DFT results

Within LDA (VWN), C5WZr4 (space group No. 166) is found to have a density of states within about 0.2 eV of the Fermi level of 0.245 states/eV per atom.
Within PBE, ordered AlSb0.25As0.75 (space group No. 215) (+3% [001] uniaxial strain) is found to have a hole mass (harmonic mean over directions) of 0.181 m_e, an energy relative to the unstrained cell of 4.824 meV/atom and a uniaxial stress, positive in tension of 2.129 GPa.
Within MACE-MPA-0 (machine-learned potential), AuGa3 (space group No. 38) (shear strain of +1.5% between the [010] and [100] directions) is found to have an energy relative to the unstrained cell of 0.092 meV/atom and a shear stress of 0.103 GPa.
Within MACE-MPA-0 (machine-learned potential), a 2D sheet of indium monotelluride (remark: without LO-TO splitting) is found to have a highest zone-center phonon of 191 cm⁻¹.
Within r2SCAN, Zn2FeSi (space group Fm-3m) (at 12 GPa) is found to have a density of states within about 0.2 eV of the Fermi level of 0.391 states/eV per atom, a spin polarisation near the Fermi level of -13.82 % and a largest spin moment on one atom of 1.959 μB.
Within HSE06@PBE, H4SnN2F2 (space group C2/m) (+0.75% shear strain between [001] and [010]) is found to have a calculated band gap of 4.6 eV.
Within MACE-MPA-0 (machine-learned potential), BaGeO3 (space group Amm2) is found to have a lowest optical phonon at the zone centre (negative if imaginary) of 100.4 cm⁻¹.
Within PBE+D3(BJ), In3GaSe4 (space group P3m1) (remark: doubtful: the gap is so narrow that the bands may be inverted) is found to have a hole mass (harmonic mean over directions) of 0.104 m_e.
BiNb2O10Ta (space group No. 81) was studied in PBE, where its calculated smallest direct gap equals 0.982 eV.
Within PBE+D3(BJ), NbSbSe4 (space group No. 187) is found to have a formation energy of -0.4 eV per atom.
Within PBE, CuIr (space group No. 187) ((0001) biaxial strain, ε = +1.5%) (remark: without LO-TO splitting) is found to have a highest zone-center phonon of 247 cm⁻¹.
Within PBE+D3(BJ), AgGaSSe (space group No. 187) (fixed InGaSSe cell) is found to have a density of states within about 0.2 eV of the Fermi level of 0.392 states/eV per atom.
SrAl2ZrO6 (space group P4/mmm) was studied in MACE-MPA-0 (machine-learned potential), where its lowest optical phonon at the zone centre (negative if imaginary) equals -211.0 cm⁻¹.
Within rSCAN, a sheet of WSSe (-1.5% biaxial strain in its plane) is found to have an energy relative to the unstrained cell of 7.934 meV/atom and a mean in-plane stress, positive in tension of -2.754 N/m.
ordered W0.5Mo0.5SeTe (space group No. 187) (uniaxially strained by +2.25% along [1-100], zero transverse strain) was studied in LAK, where its electron effective mass equals 0.46 electron masses.
Within PET-OMat-S (machine-learned potential), CoFe9Pt2 (space group No. 123) is found to have a volume of 13 Å³ per atom.